DFT results

| Compound | Symmetry | System | Theory | Remark | E_surf [J m⁻²] |
|---|---|---|---|---|---|
| LaIr2GeSi | I4mm, No. 107 | (1 0 0)-oriented surface, t_film = 4.1 Å | DFT (PBEsol) | - | 1.8 |
| Sr8MgIn2 | Immm | (010) surface, 9.6 Å film | DFT (PBEsol) | - | 0.5 |
| NbNiAs | Pnma, No. 62 | (0 0 1)-oriented surface, t_film = 3.6 Å | SG4 | doubtful: it includes the strain energy of another functional's geometry | 2.0 |
| NbPd | C2/m, No. 12 | (1 0 0)-oriented surface, t_film = 18.1 Å | DFT (r2SCAN) | - | 1.9 |
| Pb3Sn2S4Se | I4mm, No. 107 | (1 1 0)-oriented surface, t_film = 11.7 Å | PET-OMAD-S (machine-learned potential) | - | 0.2 |
| RbSbF3Br | P-1, No. 2 | (0 1 0)-oriented surface, t_film = 6.8 Å | DFT (r2SCAN) | - | 0.1 |
| PtBiSb | P213, No. 198 | (0 0 1)-oriented surface, t_film = 6.6 Å | GAM | doubtful: it includes the strain energy of another functional's geometry | 0.4 |
| Hf4TiN5 | I4/m, No. 87 | (0 0 1)-oriented surface, t_film = 4.5 Å | PET-OMat-S (machine-learned potential) | - | 1.2 |